We ran GGA-PBE on TaCd₃ (Pm3̄m) (+1% (001) biaxial strain) and found that its density of states within about 0.2 eV of the Fermi level is 0.395 states/eV per atom, its mean Fermi velocity is 5.011 10⁵ m/s, its energy relative to the unstrained cell is 1.185 meV/atom and its mean in-plane stress, positive in tension is 1.168 GPa.